Ca2Pd4InSn, (10-10)-oriented slab, about 8 Å thick, with Sr for the outermost Ca by HSE06 → computed energy band gap 0.00 eV
LuMoO4Cl (010) surface (space group P-1), 11.9 Å film by HISS+SOC → ionization energy 9.55 eV
Cs2ThBr5I (space group I4mm) by DD-RSH-CAM → computed largest energy gap near the Fermi level 6.372 eV, computed HOMO-LUMO gap 6.372 eV
Cd3ZnS2Se2 (space group Amm2), neutral Se vacancy, 32-atom cell, from the pure elements by r2SCAN (remark: doubtful: it includes the strain energy of another functional's geometry) → ΔEf 2.82 eV
In3Ga3AsSb5 (space group Cm), neutral vacancy on the gallium sublattice (V_{Ga}) (next to 2 As and 2 Sb), 36-atom cell by HSE06 → electronic DOS in a window of about ±0.4 eV centered on the Fermi energy 0.255 states/eV per atom
RbK2BiI6 (space group R3) by HSE06 → computed largest energy gap near the Fermi level 3.853 eV, computed HOMO-LUMO gap 3.853 eV
Pd9AgSn2 (space group P4/mmm), neutral vacancy on the tin sublattice (V_{Sn}), 24-atom cell, from the pure elements by PBEsol → ΔEf 3.74 eV
MgLaPd4In2 (11-20) surface (space group R-3m), 9.1 Å film by LDA → electronic DOS in a window of about ±0.2 eV centered on the Fermi energy 0.553 states/eV per atom
Sr5BiAs2 (space group I4/mcm) by r2SCAN → a-axis lattice constant 8.603 angstrom, lattice parameter c 14.88 angstrom
CaTi2Ga4 (space group I4/mmm) by PBEsol → elastic constant C33 113.0 GPa, elastic constant C44 62.29 GPa, Hill-averaged Poisson ratio 0.249, longitudinal sound velocity vl (polycrystalline) 5.323 km/s, transverse wave speed cT in a polycrystalline solid 3.079 km/s, elastic Debye temperature θD 393.6 K
CsCl-type ScCo, aluminum-on-cobalt substitution (Al_{Co}), 1 in 16 by r2SCAN → a-axis lattice constant 3.167 angstrom, mean distance between the dopant and its 8 nearest neighbours 2.861 angstrom, per-atom volume change ΔV/V0 3.374 %
VCl3 (space group P-31m), neutral V vacancy, 24-atom cell, V-rich by r2SCAN (remark: doubtful: it includes the strain energy of another functional's geometry) → ΔEf 5.53 eV
ZnPbF6 (space group R-3) by HSE06 → E_f -2.17 eV atom⁻¹
Sc3Ni8In (space group P3m1), lutetium-on-scandium substitution (Lu_{Sc}) (next to 1 In, 12 Ni and 3 Sc), 16.7% Lu by PBEsol → electronic DOS in a window of about ±0.4 eV centered on the Fermi energy 0.838 states/eV per atom
Sr2YRh4Sb3 (space group P-4m2), neutral vacancy on the rhodium sublattice (V_{Rh}) (site 3 of 3), 30-atom cell, from the pure elements by HSE06 (remark: doubtful: it includes the strain energy of another functional's geometry) → ΔEf 1.28 eV
CdHg2ZnTe4 (space group Cm) by HSE06 → computed energy band gap 0.61 eV
EuBi2O4Cl (space group P4/mmm), neutral vacancy on the europium sublattice (V_{Eu}), 32-atom cell by PBEsol → average outward movement of the atoms coordinating the defect site 0.139 angstrom, max. displacement of host atoms 0.143 angstrom
BaNiGe2 (11-20) surface (space group R-3m), 8.1 Å film by LDA (remark: doubtful: it includes the strain energy of another functional's geometry) → E_surf 0.92 J/m²
HfSe (100) surface (space group I41md), 10.6 Å film by HSE06 → conduction band minimum below the vacuum level 3.98 eV
Ti2Nb3Ru5 (space group C2/m) by SevenNet-l3i5 (machine-learned potential) → mean atomic volume 15.5 Å³/atom
Ag4Al3 (100) surface (space group C2/m), 11.0 Å film by HSE12s (remark: doubtful: it includes the strain energy of another functional's geometry) → E_surf 0.99 J/m²
Co4Ga (space group I4/m) by optPBE-vdW → electronic DOS in a window of about ±0.4 eV centered on the Fermi energy 1.296 states/eV per atom, spin polarization P close to the Fermi level -60.90 %, largest local spin magnetic moment μ_spin 1.368 μ_B
Pt3S2Se2Te2 (space group Cm) by LDA (remark: doubtful: it includes the strain energy of another functional's geometry) → E_f -0.36 eV atom⁻¹
Nb3Mo13 (space group Pm-3m), rhenium-on-molybdenum substitution (Re_{Mo}) (site 3 of 4), 1 in 26 by vdW-DF2 (remark: doubtful: it includes the strain energy of another functional's geometry) → energy of substitution -0.06 eV
BaSrCa2Sb2O (space group Imm2) by PBEsol (remark: doubtful: two programs disagree under PBEsol) → low-frequency dielectric constant 20.6
TiMo8 (100) surface (space group C2/m), 12.0 Å film by PBEsol → electronic DOS in a window of about ±0.2 eV centered on the Fermi energy 0.643 states/eV per atom
TaMo4N5 (space group Amm2), neutral vacancy on the nitrogen sublattice (V_{N}) (site 2 of 5), 50-atom cell, from the pure elements by HSE06 (remark: doubtful: it includes the strain energy of another functional's geometry) → ΔEf -0.39 eV
LaCo2Ga5 (space group Immm), (100) surface, 9.9 Å film by r2SCAN → vacuum work function 4.31 eV
Hf2CuSi4 (space group Cmcm) by PBEsol → mean atomic volume 15.2 Å³/atom
PtPdS4 (space group C2/m), phosphorus-on-sulfur substitution (P_{S}) (next to 2 Pd and 1 Pt), 1 in 24 by rVV10 → computed largest energy gap near the Fermi level 0.245 eV, computed HOMO-LUMO gap 0.000 eV
Al4GaP3As2 (space group Cm), neutral As-on-P antisite (site 1 of 3), 30-atom cell by HSE06 → computed largest energy gap near the Fermi level 1.945 eV, computed HOMO-LUMO gap 1.945 eV
TaWGe (space group P-62m) by PBEsol → electronic DOS in a window of about ±0.4 eV centered on the Fermi energy 0.395 states/eV per atom